ScPd4Au4 (I4/mmm) was studied in r²SCAN, where its cell volume per atom equals 16 Å³ per atom.
AlGaAsP (I212121) was studied in a fit to the RPA's screening (on r2SCAN's bands), where its range-separation parameter equals 1.20 Å⁻¹.